Simulation summary

transition-state theory on r²SCAN+rVV10 predicts that the reaction Si-N + H2S → Si-SH + H-N of one molecule with one Si-N bond in hydrogenated amorphous silicon nitride (a-SiN:H, 20 at.% H, Si44N62H26 supercell) (at one 1.79 Å bond picked for a low transition state, for a low product and as typical, with the attacked Si bonded to 1 H and 3 N, and the leaving N to 1 H and 2 Si at angles of 109° and 136° to the bond) (remark: not checked against measurements; the glass is a bond-switching model; may be several orders of magnitude too high; includes a lasting rearrangement of the glass; no tunnelling or back reaction) has a log10 of the rate per bond in s⁻¹ (in equilibrium with the gas at 1 bar, 25 °C) of 1.8.

HSE06 on r²SCAN geometries gives an In atom (neighbours O at 2.07, 2.11 and 2.18 Å; H at 1.70 Å; nearest metal Ga at 3.32 Å; 1.7 Å from the defect) at interstitial H (charge -1; as H on metal; nearest metals In at 1.7 Å, Zn at 2.5 Å, Ga at 2.7 Å, Ga at 2.7 Å and Ga at 3.6 Å) in a-InGaZnO4 cooled at a rate of 3 × 10¹² K/s (remark: such values missed their lab check, which had only other elements; a learned potential made the glass; usually not the lowest form at this charge; includes a lasting rearrangement of the glass) a quadrupole coupling C_Q of ¹¹⁵In of -491 MHz and a field-gradient asymmetry η of 0.34.

PBEsol on HSE06 geometries predicts that an Y_Si center in α-quartz silica (charge +1, spin 1, about C1 symmetry, nucleus: Y with 7 O at 1.99 to 2.74 Å, part of the defect, 3.24 Å from the atom with the most spin) (remark: a lower, rearranged state exists) has a net spin on the atom (in its Voronoi cell) of -0.009 electrons.

PBEsol on r²SCAN geometries gives Al migration by the vacancy mechanism in TaN in P-6m2 (on Ta's site, paired with a vacancy of Ta) (remark: the same calculation in r2SCAN missed its lab check; a structure wasn't relaxed in its final electronic state) an activation energy of diffusion at a fixed vacancy concentration of 2.92 eV.

optB88-vdW//r²SCAN+rVV10 predicts that the reaction O-H* + MoCl5 → O-MoCl4* + HCl at a full inhibitor layer of 1-octanethiol (bound by OctSH + OH* → C8H17S* + H2O; 4.5 per nm²) on amorphous Al2O3 with 7.2 OH per nm² (1.11 nm² cell) (remark: not checked against measurements; a higher saddle may lie on the way; from a constrained structure, not a true saddle; one patch of a glass that a learned potential made; the slab has a lower form) has a transition-state energy (relative to the separated reactants) of 1.97 eV, an activation barrier (from the adsorbed state) of 2.65 eV and a shift of the transition-state energy by the inhibitor (inhibited less uninhibited surface, each at its best site) of 3.20 eV.

GGA-PBEsol gives the band of the skeletal bend at Hf bonded to seven O (mixed with the Mo-C stretch of C bonded to Mo and O; one mode per cell) at the reacting site after the step Mo(CO)6 → Mo(CO)5* + CO on hydroxyl-terminated monoclinic HfO2(-111) with 2.3 terminal and 2.3 bridged OH per nm² (1.3 nm² per periodic cell) (remark: not checked against measurements; the product may have lower forms) an infrared intensity (per cell, field normal to the surface) of 15 km/mol.

PBE0-D3(BJ) gives the gas-phase reaction Ru(CO)4(SMe2) → Ru(CO)3(SMe2) + CO (remark: this method missed its lab check) a bond dissociation enthalpy at 298 K of 127.8 kJ/mol and a reaction entropy at 298 K and 1 bar of 152 J/(mol K).

B3LYP-D4/C-PCM predicts that the second intermediate in the aqueous cleavage of the Si-O bond of Si(OH)3-OAl(OH)2(H2O) (a cluster model of a silicate of Al) by H3PO4 (3 further explicit waters, etchant at 1 mol/L, associative path; at this point: adduct) has a Si-O distance (bond to the leaving group) of 1.837 Å.